DFT results

VO(OiPr)3 adsorbed on hydroxylated α-Al2O3(0001), with 15.3 bridging OH per nm², coverage 0.73 per nm², intact
functional: RPBE-D3//r2SCAN+rVV10
remark: not checked against measurements
adsorption energy (negative if bound): -1.58 eV

H-covered Si(100)-p(2×1) with all dimers doubly occupied (one H per dimer Si), Si atom (in C4H12NSi; bonded to 2 H and N, and to Si of the surface) of the adsorbed product of the step Si-H* + SiH2(NEt2)2 → Si-SiH2(NEt2)* + HNEt2, coverage 0.85 per nm²
functional: r2SCAN ΔSCF on r2SCAN+rVV10 geometries
remark: its lab check passed, but had no case like this; the product may have lower forms
EB(Si 2p3/2) (adsorbate-free surface E_vac = 0, calibrated to one experimental line): 104.92 eV
Si 2p3/2 relative binding energy (substrate line set to zero): 1.07 eV
initial-state contribution to the Si 2p3/2 core-level shift relative to the substrate peak: -0.03 eV
final-state contribution to the Si 2p3/2 core-level shift relative to the substrate peak: 1.10 eV

InAs (#216), in tension along [110], other stresses relaxed
functional: DFT-PBEsol
remark: not checked against measurements
engineering strain corresponding to the ideal tensile strength: 18.9 %

gaseous TiCpMe, name: (cyclopentadienyl)(methyl)titanium
functional: PBE0-D3(BJ)//ωB97X-D3(BJ)
remark: not checked against measurements
ionization energy without geometry relaxation: 6.27 eV
adiabatic ionization energy (AIE): 6.15 eV
VEA: 0.26 eV

polar Pca2₁ phase of HfO2 with 3.12 cat.% Gd and 3.12 cat.% Ta, stress-free, one quasi-random Hf30GdTaO64 cell, uniform polarization reversal through the tetragonal structure
functional: DFT-PBEsol
remark: not checked against measurements
polarization switching barrier: 72.2 meV per formula unit
ΔE(reversed − initial), same dopant site occupancy: -1.9 meV per formula unit
Ps = ΔP/2 along the c axis: 54.0 μC/cm2

the reaction Al(CH3)* + H* → Al* + CH4* on W(110)
functional: harmonic transition-state theory on r2SCAN+rVV10//rev-vdW-DF2
remark: the same calculation in rev-vdW-DF2 missed its lab check on barriers
base-10 logarithm of the per-site forward rate constant in s⁻¹ at 200 °C and unit coverages: -9.3
base-10 logarithm of the per-site forward rate constant in s⁻¹ at 300 °C and unit coverages: -5.4
base-10 logarithm of the per-site forward rate constant in s⁻¹ at 400 °C and unit coverages: -2.7
log10(k_rev/s⁻¹) at 300 °C, per site at unit coverages: 2.3

iron atom replacing tungsten in a free-standing 2H-WS2 monolayer
functional: dielectric-dependent range-separated hybrid r2SCAN
remark: such values missed their lab check
trap level Et − Ev (-1/-2): 2.81 eV
trap depth Ec − Et (-1/-2): 0.12 eV
absolute (-1/-2) transition level (vacuum level = 0): -3.62 eV

interstitial B at the Σ5 (310)[001] symmetric tilt grain boundary in θ-CuAl2, one solute atom per 0.91 nm²
functional: RPBE
remark: not checked against measurements
Rice-Wang change in work of separation per solute atom, solute at its most stable site on either fracture surface (negative if embrittling): -0.09 eV

amorphous HfO2 with 6.7 OH per nm², reaction O-H* + Hf(MeCp)2Me(OMe) → O-Hf(MeCp)2(OMe)* + CH4 (Hf(MeCp)2Me(OMe) = methoxo(methyl)bis(methylcyclopentadienyl)hafnium) at a full inhibitor layer of (dimethylamino)trimethylsilane (bound by SiMe3(NMe2) + H* → SiC3H9* + C2H7N; 2.5 per nm²), 1.19 nm² cell
functional: HSE06-D3(BJ)//r2SCAN+rVV10
remark: not checked against measurements; a surface atom is drawn up, over an unknown barrier; one patch of a glass that a learned potential made
energy of the adsorbed products relative to the separated reactants: -0.32 eV
ΔE_rxn (separated reactants → separated products): -0.51 eV

hydroxylated rutile SnO2(110) (4.7 terminal OH nm⁻², 4.7 bridging OH nm⁻²), reaction O-H* + GaEt3 → O-GaEt2* + C2H6 (first ligand exchange), 1.29 nm² cell
functional: transition-state theory on r2SCAN+rVV10
remark: this method missed its lab check on barriers; other bonds change too; sensitive to the slab's thickness
common logarithm of the rate constant in s⁻¹ for the adsorbed reactant to cross the barrier at 100 °C: 8.3
common logarithm of the rate constant in s⁻¹ for the adsorbed reactant to cross the barrier at 200 °C: 9.3
common logarithm of the rate constant in s⁻¹ for the adsorbed reactant to cross the barrier at 300 °C: 9.9
common logarithm of the rate constant in s⁻¹ for the adsorbed reactant to cross the barrier at 400 °C: 10.3

pair of neutral Kr and Hf atoms in vacuum, lowest electronic state found, relative to the separate atoms
functional: scalar-relativistic ωB97M-V
remark: not checked against measurements
V(r = 0.35 Å): 8853.6 eV
V(r = 0.4 Å): 6039.0 eV
V(r = 0.45 Å): 4258.4 eV
V(r = 0.5 Å): 3062.7 eV
V(r = 0.6 Å): 1606.6 eV
V(r = 0.7 Å): 898.9 eV

beta-Si3N4 (#176), Si-site vacancy (V_Si), charge -1, spin 1/2, about C1 symmetry, nucleus: Si with 4 N at 1.69 to 1.75 Å, 1.69 Å from the atom with the most spin
functional: hybrid DFT (HSE06)
∫(ρ↑ − ρ↓) dV over the atom's Voronoi cell: -0.001 electrons
l = 0 projected spin population in the atom's PAW sphere: -0.003 electrons
l = 1 component of the spin population in the atom's PAW sphere: -0.008 electrons
atomic d spin population ρd (PAW sphere): 0.008 electrons

amorphous indium gallium zinc oxide with an atomic ratio of In:Ga:Zn = 1:3:6, random atom, defect-free
functional: LAK ΔSCF on r2SCAN geometries
remark: not checked against measurements; a learned potential made the glass
highest O 1s core-level shift among 32 sites, relative to the mean O 1s binding energy of the defect-free film: 0.82 eV
1σ scatter in ΔEB(O 1s) over 32 sites: 0.43 eV
average O 1s binding energy of the 4 sites bonded to 2 Ga and 1 Zn minus the average for O in the defect-free film: 0.38 eV
average O 1s binding energy of the 3 sites bonded to 1 Ga and 2 Zn minus the average for O in the defect-free film: -0.16 eV
average O 1s binding energy of the 5 sites bonded to 1 Ga and 3 Zn minus the average for O in the defect-free film: 0.05 eV
ΔEB(O 1s) relative to the O average in the defect-free film (mean of the 6 sites coordinated to 1 In, 1 Ga and 2 Zn): 0.03 eV

elementary step cyclo[C(C)CHCHC(CC)CHCH]* + O* -> cyclo[C(C)CCHC(CC)CHCH]* + OH* on the Ru(0001) surface
functional: rev-vdW-DF2
remark: the barrier may be too low, as DFT didn't follow the whole path
r(C···H) of the scissile bond in the transition structure: 2.46 Å
hydrogen-oxygen distance in the activated complex (bond being formed): 0.98 Å
magnitude of the TS imaginary frequency with the slab atoms held fixed: 141 cm-1
q_Bader(ads) at the TS: -2.15 e
zero-point energy correction to the forward activation energy: -0.09 eV

interstitial H in amorphous In-Ga-Zn oxide (In:Ga:Zn = 2:1:2), 161-atom sample no. 2
functional: HISS
remark: a learned potential made the glass; not checked against measurements
Ec − E(+1/-1) between the ground-state sites of the two charge states (q = -1: hydride only): -0.76 eV
defect level +1/-1 below EC (positive = below the CBM), with each charge state at its minimum-energy site: -0.51 eV

clean (110) surface of molybdenum, reaction Mo(CO)6 → Mo(CO)5* + CO* at a full inhibitor layer of butanoic acid (bound by nPrCOOH → C4H7O* + O* + ½ H2; 3.9 per nm²), 1.54 nm² cell, gas at 10 Pa
functional: transition-state theory on r2SCAN+rVV10
remark: not checked against measurements; an unconfirmed saddle; the inhibitors move aside, over an unknown barrier; with estimated vibrations
log10 of the prefactor of the reaction from the adsorbed state in s⁻¹ at 250 °C: 9.0
log k (base 10, k in s⁻¹) for the surface reaction from the adsorbed state at 250 °C: -8.2

cleavage of chlorine from surface-bound SiBrCl3, with SiBrCl2 and Cl both staying adsorbed, on tetragonal WSi2(112) terminated by silicon
functional: optB88-vdW//rev-vdW-DF2
remark: the same calculation in rev-vdW-DF2 missed its lab check; a lower path, on which other bonds change too, may exist
forward barrier Ea,fwd, referenced to the adsorbed reactant: 0.73 eV
energy of the activated complex relative to the reactant in the gas phase: 0.17 eV

interstitial O in amorphous In-Zn oxide (In:Zn = 2:1), at a site where it rests at charge 0 as a peroxide ion, with O bonded to Zn at 2.02 Å, In at 2.31 Å, and O bonded to In at 2.12 Å, Zn at 2.15 Å, Zn at 2.16 Å
functional: hybrid DFT (HSE06)
remark: a learned potential made the glass; not checked against measurements, and a related check on crystals missed; one site in one model
trap level Et − Ev (0/-2): 1.35 eV

Ta (#229), Cu solute–vacancy exchange jump into a neighboring Ta site, 2.86 Å jump with fractional vector 0.5, 0.5, 0.5
functional: PBEsol + a wind-force scattering model
remark: the same calculation in r2SCAN missed its lab check; its sign is often wrong in transition metals
K (= Z*w·ρ, j ∥ jump direction, negative along the electron flow): 55 micro-ohm cm

Ca-doped antipolar orthorhombic Pbca ZrO2 with 3.12% Ca on the cation sites and 1.56% charge-compensating O vacancies on the O sites, clamped to the polar phase's (001) plane at +2% biaxial strain, in its own lowest orientation, one quasi-random Zr31CaO63 cell
functional: DFT (LDA)
remark: not checked against measurements
shortest pseudocubic lattice parameter: 4.913 Å
length of the middle pseudocubic axis: 5.120 Å
longest pseudocubic lattice parameter: 5.318 Å

Cl⁻ + ZrCl(OH)2⁺ ion-pair channel of gas-phase ZrCl2(OH)2 under electron impact
functional: B2GP-PLYP-D3(BJ)//ωB97X-D3(BJ)
remark: not checked against measurements
thermochemical onset at 0 K: 8.45 eV

elementary step CH3CH* + O* → CH2CH* + OH* on Co(0001)
functional: r2SCAN+rVV10//rev-vdW-DF2
remark: not checked against measurements
reaction energy at infinite separation of the adsorbed species: -0.12 eV

InGaZnO4 (P2/m), N on O's site next to a vacancy of In, Ga and Zn ordered in rows, charge +4, C1 symmetry, local vibrational mode: the highest of 5
functional: DFT (r2SCAN)
remark: the structure may be metastable in r2SCAN
fractional contribution of the defect's nitrogen atom to the kinetic energy of the mode: 0.71
modal KE fraction (O neighbour, 1.23 Å from defect N): 0.21
modal KE fraction (O neighbour, 1.24 Å from defect N): 0.08

single iodine solute atom on a substitutional site 5.4 Å below the (100) surface of copper
functional: r2SCAN+rVV10 on rescaled rev-vdW-DF2 geometries
remark: the same calculation in rev-vdW-DF2 missed its lab check on pure metals
reaction energy for substituting I for Cu, consuming HI(g) and yielding ½ H2(g) and Cu(s): 2.67 eV